Computed values

Formula, Symmetry, System, Method, Energy of a vacancy of Ti with the RPA's correction [eV]
Ti-Ni-Rh compound TiNi₂Rh, "P4/mmm, no. 123", neutral Ti vacancy (V_Ti), r2SCAN with the RPA's correction, 3.85